First-principles data

Formula; Case; Theory; Remark; Relative electronic energy of the pre-reactive complex (separated reactants set to zero) [kJ mol⁻¹]; E_elec rel. to isolated reactants (TS1, In-O formation, 2 × H transfer) [kJ mol⁻¹]; Electronic energy change from separated reactants to the intermediate in which the metal has gained a ligand other than water and the bond is still intact [kJ mol⁻¹]; Electronic energy of the post-reaction complex with respect to the separated reactants [kJ mol⁻¹]
the aqueous oxidation of the In-As bond of In(OH)2(H2O)-AsH2 (a cluster model of InAs) by H2O2; 6 further explicit waters, etchant at 1 mol/L, multistep oxidation; ωB97M-V/SMD//B3LYP-D4; "this method missed its lab check; includes the metal's uptake of water; the metal may hold too few waters"; -95.3; -40.6; -88.6; -351.4